DFT results

We ran B3LYP-D4/C-PCM with no outer waters on aqueous [Ca(C2O4)(OH)(H2O)6]⁻ (distorted dodecahedral, singlet, ligand bound by 1 carboxyl O; ligand, in any protonation state: oxalate) and found that its distance from the Ca center to the coordinated carboxyl oxygen is 2.383 Å, its bond distance between calcium and the hydroxyl oxygen is 2.407 Å, its shortest Ca–O_w bond distance is 2.444 Å and its max. calcium–water bond length r(Ca–O_w) is 2.631 Å.